DFT results

SiH2(NHtBu)2 adsorbed on bare α-quartz SiO2(0001), closed by siloxane bridges, molecular adsorption, coverage 0.70 nm⁻² by r²SCAN+rVV10 -> shortest nonbonded H···O distance between adsorbate H and surface O 2.32 Å
tetragonal P42/nmc HfO2 with Mg and Ta substituting 6.25% and 12.5% of the cations, respectively, fully relaxed, single Hf26Ta4Mg2O64 SQS by DFT (PBEsol) (remark: the same calculation in r2SCAN+rVV10 missed its lab check; the tetragonal cell is distorted, and is tetragonal only on average; functionals disagree widely) -> mean static relative permittivity at constant strain 47.4, ε_min^S (static, smallest principal value) 19.9, ε_2^S (static, ε_1^S ≤ ε_2^S ≤ ε_3^S, principal values) 46.1, largest principal static relative permittivity ε^S 76.1
amorphous In-Ga-Zn-O (In:Ga:Zn = 10:1:1), 60 In atoms, sample 3, generated by quenching, no defect introduced by HSE06 on r²SCAN geometries (remark: such values missed their lab check, which had only other elements; a learned potential made the glass) -> ¹¹⁵In C_Q magnitude averaged over all sites 208 MHz, mean absolute ¹¹⁵In quadrupolar coupling constant C_Q over the 4 sites coordinated by 4 O atoms 232 MHz, mean absolute ¹¹⁵In quadrupolar coupling constant C_Q over the 22 sites coordinated by 5 O atoms 228 MHz, mean absolute ¹¹⁵In quadrupolar coupling constant C_Q over the 31 sites coordinated by 6 O atoms 192 MHz, mean absolute ¹¹⁵In quadrupolar coupling constant C_Q over the 3 sites coordinated by 7 O atoms 196 MHz
hydroxylated monoclinic HfO2(-111) surface (2.3 terminal OH/nm², 2.3 bridging OH/nm²), Zr atom (bonded to 4 Cl, and to 2 O of the surface) of intact adsorbed ZrCl4, surface coverage 0.76 nm⁻² by PBEsol ΔSCF on r²SCAN+rVV10 geometries (remark: not checked against measurements; at best metastable, as a reacted form is lower; a bond of the surface opens; less sure for a transition metal in a compound) -> shift in Zr 3d5/2 core ionisation energy relative to zirconium attached to 4 Cl in ZrCl4 gas -2.00 eV
cubic gallium(III) phosphide, substitutional La impurity at the Ga site, N_defect = 1E+20 cm-3, zero defect charge by HSE06 (partly with r²SCAN force constants) + T-matrix and Boltzmann transport (remark: the same calculation in r2SCAN missed its lab check; from a small supercell, whose images affect the defect strongly) -> average phonon-defect relaxation rate 1/τ at 0.5 THz, mass mismatch only 0.0091 ns⁻¹, average phonon-defect relaxation rate 1/τ at 1 THz, mass mismatch only 0.19 ns⁻¹, average phonon-defect relaxation rate 1/τ at 1.5 THz, mass mismatch only 1.6 ns⁻¹, average phonon-defect relaxation rate 1/τ at 2 THz, mass mismatch only 14 ns⁻¹, average phonon-defect relaxation rate 1/τ at 3 THz, mass mismatch only 41 ns⁻¹
bare (100)-oriented TiN surface, ordered monolayer of the phosphonic acid C11H25O3P (R-PO(OH)2 → RPO3H* + ½ H2, R = undecyl) by rev-vdW-DF2 (remark: this kind of calculation missed its lab check) -> SAM packing density with the lowest energy per adsorbate (3.2 vs 3.74 vs 4.48) 4.48 molecules/nm²
amorphous WO3 surface bearing 4.1 OH groups per square nanometer, a model of the native oxide on W metal, reaction SiMe3(NMe2) → SiMe3* + NMe2* (SiMe3(NMe2) = (dimethylamino)trimethylsilane), surface cell area 1.46 nm² by r²SCAN+rVV10 (remark: this method missed its lab check on barriers; one patch of a glass that a learned potential made) -> reaction barrier from the adsorbed state 0.92 eV, TS energy relative to separated reactants 0.03 eV
YCuPb (P63mc), r2SCAN structure by LAK + Boltzmann transport with a constant relaxation time (remark: the same calculation in r2SCAN missed its lab check on Hall coefficients for a constant mean free path; the mean Hall coefficient's sign depends on the scattering that is assumed; so anisotropic that a polycrystal's value can lie far from the mean) -> normal Hall coefficient at 295 K (low field along a, negative for n-type conduction) 48.6 ×10⁻¹⁰ m³/C, low-field ordinary R_H (295 K, H ∥ c) 79.0 ×10⁻¹⁰ m³/C, low-field ordinary Hall constant at 295 K, averaged over field directions (positive if hole-like) 58.7 ×10⁻¹⁰ m³/C
Nb at the Mo/SiO2 coincidence phase boundary, (110) plane of Mo against the O-terminated (0001) plane of α-quartz SiO2, Γ = 1/1.19 atoms/nm², 17:6 interface supercell, twisted by 4.7°, SiO2 lattice strained -0.9% and -4.3% by RPBE (remark: not checked against measurements; an idealized interface, with no sites tried inside the SiO2; the partner has distorted) -> segregation energy at the most stable site, relative to a substitutional site in bulk Mo (negative = favorable segregation) -0.62 eV
Ga transport along the Σ9 (221) symmetric [1-10]-tilt grain boundary in face-centered cubic Al by RPBE (remark: the same calculation in r2SCAN missed its lab check) -> segregation energy from the energetically most favorable site in bulk aluminum (negative if exothermic) -0.16 eV
nickel monosilicide (Pnma), substitutional Mn impurity at the Si site by r2SCAN meta-GGA (remark: not checked against measurements) -> solution energy of Mn relative to bulk Mn and bulk Si 0.80 eV
amorphous InGaZnO4 (cooled at 270 K/ps), O atom (bonded to 1 In and 2 Ga; 3.17 Å from the defect) at an O vacancy holding one H (charge -1; as H on metal; the missing O was bonded to 2 In and 1 Ga; nearest metals In at 1.8 Å, Ga at 2.1 Å, In at 2.4 Å, In at 3.5 Å and Ga at 3.5 Å) by r2SCAN meta-GGA (remark: such values missed their lab check; a learned potential made the glass; it may ionize in a larger cell; metals trap two of the electrons, and in HSE06 such forms are almost never as stable as charge +1) -> ¹⁷O QCC (C_Q) 5.13 MHz, quadrupolar asymmetry 0.65
4H-silicon carbide (P6_3mc), O-vacancy pair (O_C–V_Si), 4H polytype, charge -2, on the Si site with 4 C at 1.88 to 1.89 Å and the C site with 4 Si at 1.88 to 1.90 Å, atom: Si with 1 O at 1.83 Å and 3 C at 1.85 to 1.87 Å, 1.8 Å from the defect by PBEsol ΔSCF on r²SCAN geometries (remark: such values missed their lab check; the frozen core may make Si's shifts 10 to 20% too large) -> Si 2p core-level shift relative to the same site in the perfect crystal 0.42 eV, Si 2p binding energy minus its site-averaged value in the defect-free lattice 0.40 eV
the reaction SiH2I2* → SiHI2* + H* on Si-terminated CoSi2(111) precovered with 16.1 Si per nm², 1.12 nm² cell by harmonic transition-state theory on rev-vdW-DF2 (remark: this method missed its lab check on clean surfaces' barriers) -> log₁₀ of the forward rate constant k_f (s⁻¹) at 200 °C 8.3, log₁₀ of the forward rate constant k_f (s⁻¹) at 300 °C 9.1, log₁₀ of the forward rate constant k_f (s⁻¹) at 400 °C 9.6, log10(k_rev/s⁻¹) at 300 °C, per site at unit coverages 1.9, log10 of the reactive sticking coefficient at 300 °C -3.5
gas-phase reaction Mo(CO)5 + B(OH)(OSiH3)2 → MoH(OB(OSiH3)2)(CO)5, second reactant: a molecular model of boron's hydroxyl; surface modeled: silica by ωB97X-D3(BJ) (remark: the product's new H bridges the metal and a ligand's carbon) -> charge on the molybdenum centre in the product by Hirshfeld partitioning 0.36 e
bare Mo(110), reaction MoO2Cl2 → MoO2Cl* + Cl* at a full inhibitor layer of HCOOH (bound by HCOOH → CHO2* + ½ H2; 7.2 per nm²), less one molecule per cell,, 1.54 nm² cell by optB88-vdW//r²SCAN+rVV10 (remark: not checked against measurements) -> TS energy relative to separated reactants -1.16 eV, reaction barrier from the adsorbed state 0.77 eV, reaction energy to the adsorbed products, relative to the separated reactants -1.13 eV